## gas-phase dissociative electron attachment e⁻ + IrMeCl2 → IrCl2 + CH3⁻
CCSD(T)//ωB97X-D3(BJ) results
remark: not checked against measurements
0 K thermochemical limit for the reaction: 2.30 eV

## an isolated pair of neutral Ca and Rb atoms, lowest electronic state found
scalar-relativistic r2SCAN results
gap from the lowest to the next electron configuration found with the atoms 0.25 Å apart: 0.85 eV
gap from the lowest to the next electron configuration found with the atoms 0.3 Å apart: 0.57 eV
gap from the lowest to the next electron configuration found with the atoms 0.35 Å apart: 0.18 eV
gap from the lowest to the next electron configuration found with the atoms 0.7 Å apart: 0.36 eV
gap from the lowest to the next electron configuration found with the atoms 0.8 Å apart: 0.25 eV
gap from the lowest to the next electron configuration found with the atoms 0.9 Å apart: 0.01 eV

## gaseous Ta(NEt2)2⁻, triplet, anion of: bis(diethylamido)tantalum
ωB97X-D3(BJ) results
remark: a ground state's spin is unsure
zero-point energy: 7.500 eV

## tetragonal BaTiO3 (space group P4mm), interstitial Ni
DD-RSH-CAM results
remark: the perfect host is probably unstable at 0 K; a lower state may be missing; less sure for a partly filled d or f shell; this method missed its lab check
(3+/2+) thermodynamic transition level above the valence band edge: 1.18 eV
(3+/2+) thermodynamic transition level below the conduction band edge: 3.16 eV
(2+/+) thermodynamic transition level above the valence band edge: 3.29 eV
(2+/+) thermodynamic transition level below the conduction band edge: 1.05 eV
(+/0) thermodynamic transition level above the valence band edge: 3.64 eV
(+/0) thermodynamic transition level below the conduction band edge: 0.71 eV

## clean Ru(0001), reaction HfCp(NMe2)3 → C11H22HfN3* + H* (by C-H scission; HfCp(NMe2)3 = (cyclopentadienyl)tris(dimethylamido)hafnium) at a full inhibitor layer of acetic acid (bound by AcOH → C2H3O2* + ½ H2; 7.6 per nm²), less one molecule per cell,, 1.57 nm² cell, gas at 10 Pa
transition-state theory on optB88-vdW//r2SCAN+rVV10 results
remark: not checked against measurements; with estimated vibrations
Arrhenius activation energy of the reaction from the adsorbed state at 250 °C: 1.26 eV
decadic logarithm of the rate coefficient in s⁻¹ for reaction out of the adsorbed state at 250 °C: -3.7
log10 of the fraction of impinging molecules that react at 250 °C: -16.1

## reaction RhO(MeCp)* → RhO* + (MeCp)* on Rh(211)
r2SCAN+rVV10//rev-vdW-DF2 results
remark: this method puts whole depositions too far uphill; the slab's lower magnetic state isn't used
ΔE_rxn (species adsorbed separately): -0.52 eV

## B substituting for Si at the coincidence interface of Si-terminated CoSi2(111) with Ru(0001), substituting on the most compressed Si site, one solute atom per 0.86 nm², matched at 7:13 surface cells, rotated by 5.2°, Ru strained by 2% and 2%
r²SCAN results
remark: not checked against measurements; an idealized interface, with no sites tried inside the Ru
E_seg vs. substitutional solute in bulk CoSi2 (E_seg < 0: segregation favored): -0.86 eV

## Si0.5Ge0.5(100)-(2×1), with one H on each dimer atom, after adsorbing 1.6 HCl per nm², 1.23 nm² cell
r2SCAN+rVV10 results
remark: a rebuilt layer, which a real surface needn't reach; one random arrangement of the alloy
mean QTAIM (Bader) atomic charge in the starting surface, surface Si subsequently bonded to 1 added Cl: 0.91 e
avg. Bader partial charge, surface Si carrying 1 added Cl, after modification: 0.89 e
mean back-bond length before the modification step for surface silicon that takes up 1 added Cl (only bonds to germanium and silicon that remain intact): 2.404 Å
mean bond length of the unbroken Si–Ge and Si–Si backbonds after surface modification (surface Si bound to 1 of the added Cl atoms): 2.409 Å

## Hf-substituted In2O3 (Ia-3, 6.25% of the In sublattice, dopant concentration 1.9×10²¹ cm⁻³), periodic array of neutral dopants, site beside 6 O, at the undoped r2SCAN lattice, site symmetry 2
r²SCAN results
remark: the same calculation in HSE06 missed its lab check; another form is close in energy, and other methods may prefer it
change in the electron optical mass on including SOC (rigid bands of the undoped host filled with as many electrons): 0.0 %

## H-terminated Si(001)-2×1 (except at the reaction site), reaction SiH2Br2(g) → SiH2Br* + Br* (dissociative adsorption) at the two atoms of one dimer (bare Si and bare Si), 2.36 nm² cell
HSE06-D3(BJ)//r2SCAN+rVV10 results
remark: its k-points omit Γ, so the gap may be too wide
calculated thin-slab Eg including surface states prior to reaction: 1.56 eV
highest occupied orbital energy E_HOMO of the unreacted slab (vacuum level at zero): -5.34 eV
E_LUMO of the slab vs. vacuum (before the step): -3.78 eV
calculated thin-slab Eg at the TS including surface states: 2.06 eV
calculated energy gap of the thin slab including surface states with the products bound to the surface: 2.40 eV

## α-quartz germanium dioxide, vacant germanium site, charge -1, spin 1/2, about C1 symmetry, nucleus: O with 1 O at 1.45 Å and 1 Ge at 1.81 Å, part of the defect, 2.9 Å from the atom with the most spin
HSE results
remark: this charge is never the stable one
¹⁷O A-tensor eigenvalue of smallest magnitude: -1.32 MHz
intermediate-magnitude principal value of the ¹⁷O hyperfine tensor: -1.41 MHz
principal component of A(¹⁷O) with the largest absolute value: -5.46 MHz
core spin-polarisation contribution to A_iso(¹⁷O): 0.81 MHz

## Pt2Al3 intermetallic (space group P-3m1), disorder due to antisite defects, long-range order parameter 0.75, where 1 is ordered and 0 random
GGA-PBEsol results
DOS at EF: 0.24 states/(eV atom)
excess energy per atom over the defect-free crystal: 0.196 eV per atom

## bare Mo(110), surface Mo atom (bonded to H and 10 Mo, and to Si of the adsorbate; 0.1 Å above the adsorbate-free surface's top heavy atom) beside reacted SiH2Cl2 (split into SiH2 (on Mo) and 2 × Cl (on Mo)), coverage 0.89 per nm²
r2SCAN ΔSCF on r2SCAN+rVV10 geometries results
remark: its lab check passed, but had no case like this; other products may be lower
BE(Mo 3d5/2) relative to the Fermi edge with single-line experimental calibration: 227.68 eV
ΔBE(Mo 3d5/2) vs. the substrate peak: -0.21 eV
ΔBE_initial(Mo 3d5/2) vs. substrate peak: -0.15 eV
relaxation contribution to the Mo 3d5/2 chemical shift with respect to the substrate peak: -0.06 eV

## amorphous phase of InGaZnO4 (270 K/ps quench), O atom (neighbours Ga at 1.95 Å (which has 4 O), Ga at 1.99 Å (5 O), Zn at 2.01 Å (4 O), In at 2.23 Å (5 O)), defect-free, quenched sample 4
LAK ΔSCF on r2SCAN geometries results
remark: not checked against measurements; a learned potential made the glass
O 1s binding energy relative to the average for oxygen in the defect-free film: 0.18 eV

## Si-H bond cleavage in SiH(SiH3)2-H (Si cluster model) by aqueous F⁻, 3 further explicit waters, etchant at 1 mol/L, associative path
DLPNO-CCSD(T)/CBS//B3LYP-D4 plus ωB97M-V/SMD solvation results
remark: this method missed its lab check
ΔGRC relative to isolated reactants (T = 25 °C): 37.1 kJ/mol
activation free energy from the separated reactants to the first transition state (Si–F bond formation) at 25 °C: 77.3 kJ/mol
ΔG of the adduct intermediate with respect to the separate reactants at 25 °C: 63.6 kJ/mol
ΔG‡ of TS2 (Si–H scission with H transfer, 25 °C) measured from the separated reactants: 127.8 kJ/mol
Gibbs energy ΔG of the post-reactive complex relative to the reactants at infinite separation (25 °C): 0.3 kJ/mol

## TiO2 anatase, (101) film at 0% biaxial strain, space group I41/amd, the ideal anatase cell's axes
GGA-PBEsol results
remark: the same calculation in PBEsol on the r2SCAN+rVV10 structure missed its lab check
ε∞ along a: 6.86
electronic dielectric constant ε∞ along b: 6.86
cc component of the high-frequency dielectric tensor ε∞: 6.28